Calculated properties

crystal	symmetry	system	theory	remark	result	expt.
NbTeF₂	R3̄	-	r²SCAN+rVV10	the magnetic order is undecided	net spin moment 0.0 μB per atom	-
ordered Sn₀.₅Si₀.₅O₂	P4̄2₁m	-	r²SCAN+rVV10	-	density ρ 5.98 g/cm³; energy relative to the most stable decomposition products 162 meV atom⁻¹; E_coh per atom 5.62 eV/atom	-
strontium zirconium silicide (SrZrSi)	P2₁/m	-	DFT (r2SCAN)	the magnetic order is undecided	highest magnetic moment on any atom 0.14 μB; net magnetization 0.01 T; magnitude of the spin polarisation of the Fermi-level density of states 9 %	-
Zn3RuO5	Pmn21	-	DFT (r2SCAN)	-	highest magnetic moment on any atom 1.03 μB; net magnetization 0.00 T; magnitude of the spin polarisation of the Fermi-level density of states 0.00 %; ferromagnetic stabilization energy relative to the lowest competing magnetic order -68 meV per magnetic atom	-
indium chromium oxide (InCrO₃)	R3c	(101̄4) surface	DFT (r2SCAN)	may be polar	surface energy γ 1.8 J/m2	-
cubic CoSe2	Pa-3	element: H	DFT (r2SCAN)	-	average binding energy of interstitial H -0.32 eV; volume expansion upon H insertion 25.2 %	-
copper titanium sulfide (CuTiS₂)	P2₁/m	-	r²SCAN+rVV10	-	density ρ 4.41 g/cm³; energy relative to the most stable decomposition products 94 meV atom⁻¹; E_coh per atom 4.91 eV/atom; density of states at the Fermi level 0.23 per eV per atom	-
sodium copper nickel fluoride (Na₄Cu₂NiF₁₀)	P1̄	-	DFT (r2SCAN)	-	mean atomic volume 12 A^3/atom	-
AlPO4	P-4n2	-	derived from the RPA on the volume (on r²SCAN's orbitals)	-	density (RPA) 2.06 g/cm³	AlPO4 (phase not stated): density = 2.618 g/cm³ (single crystal)
intermetallic Mg₃Au₂Al₅	C2/m	-	DFT (r2SCAN)	-	mean atomic volume 18 A^3/atom	-
ZnGeP₂	P4̄m2	-	DFT (r2SCAN)	the crystal is unstable	reaction energy for release of solid zinc 0.99 eV per Zn atom	-
yttrium palladium ruthenium oxide (YPdRuO₅)	Pbam	-	DFT (r2SCAN)	-	highest magnetic moment on any atom 1.11 μB; net magnetization 0.00 T; magnitude of the spin polarisation of the Fermi-level density of states 0.00 %	-
calcium titanium rhenium oxide (Ca₂TiReO₆)	P2₁/c	(010) surface	DFT (r2SCAN)	-	surface energy γ 1.5 J/m2	-
Cu₂SiS₃	Cmc2₁	-	DFT (r2SCAN)	-	net spin moment 0.0 μB per atom	-
iron molybdenum fluoride (FeMoF₆)	P2/c	-	r²SCAN+U	-	shear elastic modulus 28 GPa; elastic modulus 64 GPa	-
magnesium aluminum titanium oxide (MgAl₂TiO₆)	Pna2₁	-	DFT (r2SCAN)	-	formation enthalpy -3.2 eV/atom	-